{"formula": "W2MoS5Se", "sg": "Cm", "case": "sheet, 1 layer", "xc": "LDA", "theoretical band gap [eV]": 1.7}